Simulation summary

formula	method	remark	hopping rate per path in the easiest direction at 25 °C [s⁻¹]	hopping rate per path in the easiest direction at 100 °C [s⁻¹]	hopping rate per path in the easiest direction at 250 °C [s⁻¹]	hopping rate per path in the easiest direction at 400 °C [s⁻¹]
a single Ru adatom on one layer of pseudomorphic Rh on Cu(111)	transition-state theory on PBEsol	not checked against measurements; functionals disagree on its spin; the added element's arrangement is assumed; the prefactor is assumed, and may be tenfold off	2.2e+09	1.4e+10	1.2e+11	4.2e+11
a single Mo adatom on Ru(0001) with a quarter monolayer of C	transition-state theory on r²SCAN+rVV10	not checked against measurements; the added element's arrangement is assumed; the prefactor is assumed, and may be tenfold off	1400	160000	3.5e+07	7.6e+08